First-principles data

PtCu2Ni4 (P-1, triclinic)
functional: DFT (LDA)
remark: doubtful: it includes the strain energy of another functional's geometry
mixing energy relative to PtNi6 and PtCu6 in the R-3 structure: 33.04 meV atom⁻¹

PtCu5Ni (P1, triclinic)
functional: N12
remark: doubtful: it includes the strain energy of another functional's geometry
mixing energy relative to PtNi6 and PtCu6 in the R-3 structure: -1.240 meV atom⁻¹